Simulation summary

[PBE0-D3(BJ)//ωB97X-D3(BJ)] gas-phase reaction Hf(MeCp)2(CH3)2 + HOSiH2OSiH2OH → Hf(OSiH2OSiH2OH)(MeCp)(CH3)2 + MeCpH, path: direct proton transfer from the second OH; second reactant: a molecular model of a pair of neighbouring silanols; surface modeled: silica; MeCpH: 1-methylcyclopentadiene (remark: not checked against measurements; part of the path wasn't followed, so the barrier may be higher): TS enthalpy at 298 K relative to separated reactants (singlet pathway, step 2 of 2) = 31.4 kJ mol⁻¹